Simulation summary

| compound | space group | case | functional | remark | result |
|---|---|---|---|---|---|
| (101̄0) intermetallic LaRu₂NiGa₄ surface | #166 | 6.0 Å thick | HSE | - | density of states within about 0.2 eV of the Fermi energy 0.390 states/eV per atom |
| Y₂AgSe (yttrium silver selenide) | #63 | - | HSE | - | density of states within about 0.2 eV of the Fermi energy 0.431 states/eV per atom |
| FeIr2 | C2/m | - | GGA-PBEsol | not the ground state | density of states within about 0.2 eV of the Fermi energy 1.136 states/eV per atom; spin polarization around the Fermi energy 13.20 %; highest spin magnetic moment among all atomic sites 2.019 μB |
| Mg₂Pt₄Pd₂B (magnesium platinum palladium boride) | - | (101)-oriented film, parent-cubic {111} orientation, thickness of about 9 Å, with replacement of the outermost magnesium by mercury | GGA-PBEsol | doubtful | density of states within about 0.2 eV of the Fermi energy 0.572 states/eV per atom |
| intermetallic Ag₃Cu | #123 | - | GGA-PBEsol | - | density of states within about 0.2 eV of the Fermi energy 0.275 states/eV per atom; average Fermi velocity 10.13 10⁵ m/s |
| (111) intermetallic PuRh₃ surface | #221 | 9.1 Å thick | LDA | - | density of states within about 0.2 eV of the Fermi energy 4.094 states/eV per atom |
| BaIrO₃ (barium iridium oxide) | #186 | (101̄0) surface plane, 14.8 Å thick | HSE | doubtful: the cells may differ in a second way, such as a distortion that only some of them made, so their differences needn't come from the stated change | density of states within about 0.2 eV of the Fermi energy 0.271 states/eV per atom |
| intermetallic WPtAu | #129 | - | TM | - | density of states within about 0.2 eV of the Fermi energy 0.437 states/eV per atom |
| HfNbSnS₆ (hafnium niobium tin sulfide) | #149 | atomically thin sheet, 1 monolayer | HSEsol | - | density of states within about 0.2 eV of the Fermi energy 0.146 states/eV per atom |
| (101) intermetallic TiTa₄Nb₅ surface | #123 | 9.6 Å thick | HSEsol+SOC | doubtful | density of states within about 0.2 eV of the Fermi energy 0.871 states/eV per atom |
| (010) Sc₆Sb₃AsSe₂ surface | #12 | 11.8 Å thick | r2SCAN+D3(BJ) | - | density of states within about 0.2 eV of the Fermi energy 0.491 states/eV per atom |
| Heusler ZrNi₂In | - | - | vdW-DF-C09 | - | density of states within about 0.2 eV of the Fermi energy 0.815 states/eV per atom; average Fermi velocity 3.352 10⁵ m/s |